Q: What does DFT (r2SCAN) give for Zn substituting for Au in AuSb2 [Pa-3] (12.5% Zn)?
A: The lattice parameter along the a axis is 6.724 Å, the doped-site bond distance d_avg, averaged over the 6 nearest neighbours is 2.787 Å and the change in average atomic volume is -0.403 %.

Task: estimate the DFT-PBEsol result for trigonal Pt2Ge [P31m].
Answer: lattice parameter along the a axis 6.786 Å and lattice parameter c 3.432 Å